First-principles data

monoclinic Sn5BiSe6 in No. 12, (010) face, 6.2-Å-thick slab; HSE12; calculated band gap 0.00 eV
cubic Sr2RuH6 in No. 225; OFR2 (remark: doubtful: it includes the strain energy of another functional's geometry); energy of formation -0.66 eV/atom
hexagonal Ti6CuGa2 in No. 189, Hf atom occupying a Ti lattice site (12-fold site), sublattice concentration 1/18; r2SCAN; substitution energy 0.16 eV
tetragonal NiAg2Al4 in No. 107; v2-sregTM; density of states within about 0.2 eV of the Fermi level 0.400 states/eV per atom
orthorhombic PbBrI in No. 62, (100) face, 8.7-Å-thick slab; r²SCAN+rVV10 (remark: doubtful: it includes the strain energy of another functional's geometry); surface energy 0.21 J/m2
orthorhombic BeHgS2 in No. 31, (100) face, 3.7-Å-thick slab; HSE06; electron affinity 3.45 eV
hexagonal Mg2PtSn in No. 194, (0001) face, 12.6-Å-thick slab; r2SCAN; surface energy 0.94 J/m2
orthorhombic BaAu2AlSn in No. 67, Si atom occupying a Sn lattice site, sublattice concentration 1/6; HSE06; density of states within about 0.4 eV of the Fermi level 0.390 states/eV per atom
hexagonal CoNiCu2 in No. 187, Fe atom occupying a Ni lattice site, sublattice concentration 1/9; PBEsol; lattice constant a 2.463 Å; lattice constant c 8.284 Å; mean distance from the doped site to its 12 nearest neighbours 2.486 Å; change in volume per atom 0.292 %
monoclinic Cu2ZnGa2Se3S2 in No. 8; MACE-MPA-0 (machine-learned potential); bulk modulus 61 GPa
rhombohedral Ge6SiC in No. 160, (11-20) face, 3.8-Å-thick slab; HSE06; ionization energy 5.21 eV
La4Br5Cl in C2/m, (010) surface, 4.0 Å film; PBEsol; surface energy 0.53 J/m2
monoclinic YPt2In in No. 11; r2SCAN; calculated band gap 0.00 eV
monoclinic InGa2TeSe2 in No. 8, nanosheet, 1L; PBE0@PBE; calculated band gap 2.67 eV
Mg3Cd3Zn2O8 in Amm2, neutral Mg-on-Cd antisite (site 1 of 2), 32-atom cell, from the pure elements; PBEsol; defect formation energy -3.54 eV
Hf3Cu4Ge2 in P-62m; rSCAN; density of states within about 0.4 eV of the Fermi level 0.311 states/eV per atom
BN in F-43m, Cu substituting for B, 1 in 27; HSE06; calculated widest gap near the Fermi level 3.437 eV; calculated gap between filled and empty levels 0.000 eV; net spin moment of the cell 2 μB; largest spin moment on one atom 0.692 μB; vs measured: undoped BN (zincblende, F-43m): band gap = 6.4 eV (300 K)
monoclinic HfSn4S9Se in No. 8; HSEsol (remark: doubtful); hole mass (harmonic mean over directions) 0.470 m_e
cubic FeW3 in No. 225, (110) face, 6.5-Å-thick slab; rVV10 (remark: doubtful: it includes the strain energy of another functional's geometry); surface energy 3.09 J/m2
NaAgF2 in C2/m, (100) surface, 13.6 Å film; LDA; ionization energy 6.23 eV
tetragonal ordered Ge0.4Si0.6 in No. 119, As atom occupying a Si lattice site (site 2 of 3), sublattice concentration 1/18; HSE06 (remark: doubtful: it includes the strain energy of another functional's geometry); substitution energy 0.70 eV
orthorhombic barium titanium oxide in No. 38, Ni atom occupying a Ti lattice site, sublattice concentration 1/8; HSE06; calculated gap between filled and empty levels 2.000 eV
monoclinic TaW4N5 in No. 8, Sb atom occupying a W lattice site (site 1 of 2), sublattice concentration 1/12; HSE06 (remark: doubtful: the cell isn't fully relaxed); density of states within about 0.4 eV of the Fermi level 0.151 states/eV per atom
potarite (PdHg) in P4/mmm, Au substituting for Pd, 25% Au; LDA; density of states within about 0.4 eV of the Fermi level 0.332 states/eV per atom